PET-MAD-S 1.6 (machine-learned potential) run on alpha-GeTe (remark: without LO-TO splitting) finished: ω_max(Γ) = 147 1/cm [measured: highest zone-centre phonon 122 cm⁻¹ (rhombohedral, A1 mode, Raman)]
PET-OMat-S (machine-learned potential) run on B2Fe3Pd (Fmm2, no. 42) (remark: without LO-TO splitting) finished: ω_max(Γ) = 479 1/cm
r²SCAN run on CaN2Ti (P-6m2, no. 187) (remark: doubtful) finished: D(E) averaged from about 0.2 eV below to about 0.2 eV above EF = 0.026 states/eV per atom
r²SCAN run on ordered Mg0.75Zn0.25O (Pm-3m, no. 221) finished: ΔE relative to P3m1 = -78.33 meV per atom
r²SCAN run on CsCl-type CuPd (remark: doubtful) finished: D(E) averaged from about 0.2 eV below to about 0.2 eV above EF = 0.582 states/eV per atom
PBEsol run on GeN2OSi (Cm, no. 8), +1.5% uniaxial strain along [100] finished: theoretical energy gap = 3.40 eV
PBE run on Al6Cd4O12S (I-43m, no. 217), -3% uniaxial strain along [111] (remark: doubtful: the result may have an error that comes from the set-up or the analysis) finished: directional harmonic mean hole mass ⟨1/mh*⟩⁻¹ = 5.958 m₀
PBE run on BaO8P2Sn (C2/m, no. 12), -1.5% uniaxial strain along [010] finished: min. optical phonon freq. at Γ (imag. as negative) = 36.32 1/cm, mean electronic dielectric constant ε∞ = 2.920, isotropically averaged refractive index n(λ → ∞) = 1.709
MACE-MPA-0+D3(BJ) (machine-learned potential) run on Cd4Se4TeZn (R3m, no. 160), +2% uniaxial strain along [0001], other dimensions held finished: E(ε) − E(0) = 2.688 meV per atom, uniaxial stress (+ tensile, − compressive) = 1.483 GPa
HSEsol run on GeO6Si2 (C2, no. 5), +3% biaxial strain in the (001) plane finished: theoretical energy gap = 6.31 eV
PBE+D3(BJ) run on BrCuMgP (R3m, no. 160) finished: crystallographic density Dx = 4.131 g/cm3, average distance from each atom to its closest neighbor = 2.445 Å, a-axis lattice constant = 3.702 Å, unit-cell parameter c = 20.20 Å, ⟨d⟩ from the Br site to its 3 NNs = 2.664 Å
r²SCAN run on NaLiTa2O6 (R3) finished: theoretical energy gap = 3.81 eV
r²SCAN run on rock salt ClCs (Fm-3m, no. 225), +1% uniaxial strain along [110] finished: theoretical lowest direct bandgap = 5.561 eV [measured: unstrained ClCs (Pm-3m): band gap 8.3 eV]
PBEsol run on LiTiRh2 (Fm-3m) finished: crystallographic density Dx = 8.262 g/cm3, average distance from each atom to its closest neighbor = 2.572 Å, a-axis lattice constant = 5.939 Å, ⟨d⟩ from the Rh site to its 8 NNs = 2.572 Å
rev-vdW-DF2 run on HgI2NP (Amm2, no. 38), at 1 GPa finished: mean atomic volume = 29.1 Å^3/atom
HSE06@PBE run on ordered MoS0.25Se1.75 (Pm, no. 6), -1.5% biaxial strain in the (001) plane finished: theoretical energy gap = 1.32 eV
PBEsol0 run on ordered Si0.5Ge0.5 (P3m1, no. 156), +1% biaxial strain in the (10-10) plane finished: theoretical lowest direct bandgap = 2.018 eV
EAM (force field) run on Co2Fe3Pd5 (C2/m, no. 12), +1.6% biaxial strain in the (100) plane finished: mean atomic volume = 13.5 Å^3/atom
PBE run on Ba2YNi4O8 (Cmmm) finished: heat of formation = -1.74 eV atom⁻¹
PBE+D3(BJ) run on AsIn2N (P-4m2, no. 115) finished: mean atomic volume = 21.7 Å^3/atom
MACE-MPA-0 (machine-learned potential) run on AsBa2Cl2Cs (P-6m2, no. 187), +1.5% uniaxial strain along [11-20] finished: E(ε) − E(0) = 0.816 meV per atom, uniaxial stress (+ tensile, − compressive) = 0.440 GPa
SevenNet-l3i5 (machine-learned potential) run on Hf3ZrN2 (Cc) finished: mean atomic volume = 15.8 Å^3/atom
revTPSS run on CCaFKO3 (P-6m2, no. 187), +1% biaxial strain in the (0001) plane finished: average electron effective mass = 0.61 m₀
r²SCAN run on Ir2PtSi4Ti (Pm, no. 6), -2% uniaxial strain along [010] finished: mean atomic volume = 15.2 Å^3/atom
r²SCAN run on CdSc2Se4, 2D slab finished: conduction band minimum below the vacuum level = 4.04 eV
LAK run on beta-MoTe2 finished: D(E) averaged from about 0.4 eV below to about 0.4 eV above EF = 0.264 states/eV per atom
SCC-DFTB (tight binding) run on hcp Ag, +2.4% biaxial strain in the (10-10) plane, other dimensions held finished: min. optical phonon freq. at Γ (imag. as negative) = 39.33 1/cm
MACE-MPA-0 (machine-learned potential) run on HgMgSe4Zn2 (Pmm2, no. 25), -1% biaxial strain in the (001) plane finished: mean atomic volume = 26.0 Å^3/atom
PBE run on AgCuHg2Na12O8 (Amm2, no. 38) finished: theoretical lowest direct bandgap = 0.619 eV
PBEsol run on BaTaO3 (Pm-3m) (remark: without LO-TO splitting) finished: ω_max(Γ) = 563 1/cm
HSE06 run on Bi3STe2 (P-3m1, no. 164), -1.6% biaxial strain in the (0001) plane (remark: doubtful: the gap is so narrow that the bands may be crossed or inverted) finished: theoretical lowest direct bandgap = 0.229 eV
AM05 run on BaFCl (P4/nmm) finished: directional harmonic mean hole mass ⟨1/mh*⟩⁻¹ = 1.562 m₀